Calculations on cubic LiI(001) (slab thickness = 14.8 Å) with DFT (PBEsol) yield a conduction band minimum below the vacuum level of 1.74 eV. When LiI (Fm-3m) is measured, the electron affinity is 1.4 eV.

With HSE06@PBE, we obtain for In2Ga4P3As3 (P1) a calculated largest energy gap near the Fermi level of 1.483 eV and a calculated gap between the highest occupied and lowest unoccupied levels of 1.483 eV.

Calculations on the (11-20) face of scandium indium gallium nitride ScIn2GaN4 (R-3m) (slab thickness = 6.4 Å) with r2SCAN meta-GGA yield a workfunction of 4.68 eV.

With MACE-MPA-0 (machine-learned potential), we obtain for CaCO (I4mm) (remark: without LO-TO splitting) a maximum zone-center phonon frequency (no LO-TO splitting) of 1442 1/cm.